Calculated properties

Crystal & Space group & System & Theory & Remark & Result \\
\hline
Ti$_{4}$TaAl$_{5}$ & P4/mmm & - & r²SCAN & - & average DOS within approximately ±0.4 eV of the Fermi level 0.734 states/eV per atom \\
Ba3Mg2Zn & P4/mmm & neutral Zn interstitial, 24-atom cell & HSE06 & - & average DOS within approximately ±0.4 eV of the Fermi level 0.748 states/eV per atom \\
Sr$_{2}$CuO$_{2}$Cl$_{2}$ & I4/mmm & v$_\text{Cl}$[0] defect, 35-atom supercell & HSE06 & - & average DOS within approximately ±0.4 eV of the Fermi level 0.075 states/eV per atom \\
Mg$_{2}$Pt$_{4}$AlSi$_{3}$ & P$\bar{4}$m2 & v$_\text{Al}$[0] defect, 40-atom supercell & r²SCAN & - & average DOS within approximately ±0.4 eV of the Fermi level 0.377 states/eV per atom \\
Y$_{6}$SiAs$_{2}$Se$_{3}$ & C2/m & v$_\text{Se}$[0] defect (site 2 of 2), 36-atom supercell & r²SCAN+SOC & - & average DOS within approximately ±0.4 eV of the Fermi level 0.297 states/eV per atom \\
Mg$_{4}$Ta$_{3}$MnN$_{8}$ & R$\bar{3}$m & P$_\text{N}$ defect (next to 3 Mg and 3 Ta), 1-in-16 replacement & PBEsol & - & average DOS within approximately ±0.4 eV of the Fermi level 0.317 states/eV per atom \\
Zr3TaC2N2 & R-3m & neutral N vacancy, 32-atom cell & PBEsol & - & average DOS within approximately ±0.4 eV of the Fermi level 0.292 states/eV per atom \\
Hf$_{7}$TiC$_{8}$ & P4/mmm & O$_\text{i}$[0] defect, 32-atom supercell & MVS & doubtful: the average over energy may be far from the value at the Fermi level itself, and can even change the other way & average DOS within approximately ±0.4 eV of the Fermi level 0.100 states/eV per atom \\
ZrTiPdIn & P4mm & - & MVS & - & average DOS within approximately ±0.4 eV of the Fermi level 0.993 states/eV per atom \\
hexagonal Co$_{3}$N & - & S$_\text{N}$ defect, 1-in-6 replacement & PBEsol & - & average DOS within approximately ±0.4 eV of the Fermi level 1.236 states/eV per atom; spin polarisation near the Fermi level -42.96 %; net spin magnetic moment per cell 14.38 Bohr magnetons; maximum spin magnetic moment on a single atom 0.915 Bohr magnetons \\
La3Pt4Zn4 & C2/m & neutral La interstitial, 33-atom cell & HSE06 & - & average DOS within approximately ±0.4 eV of the Fermi level 0.447 states/eV per atom \\
PtCu$_{6}$ & P$\bar{1}$ & - & r²SCAN & - & average DOS within approximately ±0.4 eV of the Fermi level 0.324 states/eV per atom \\
Zr$_{3}$Se$_{2}$ & I4/mmm & C$_\text{Se}$ defect, C doping level: 6.25% & HSE06 & - & average DOS within approximately ±0.4 eV of the Fermi level 0.314 states/eV per atom \\
HfCo2P2 & P-3m1 & neutral N interstitial, 30-atom cell & HSE06 & - & average DOS within approximately ±0.4 eV of the Fermi level 0.418 states/eV per atom \\
La$_{2}$CrAl$_{3}$ & P6$_{3}$/mmc & Mo$_\text{Cr}$ defect, 1-in-6 replacement & r²SCAN & - & average DOS within approximately ±0.4 eV of the Fermi level 0.593 states/eV per atom; spin polarisation near the Fermi level -3.90 %; net spin magnetic moment per cell 15.39 Bohr magnetons; maximum spin magnetic moment on a single atom 3.704 Bohr magnetons \\
PdNiCuIn2 & P3m1 & neutral Cu-on-Pd antisite (next to 3 Cu, 5 In and 3 Ni), 30-atom cell & LDA & - & average DOS within approximately ±0.4 eV of the Fermi level 0.485 states/eV per atom \\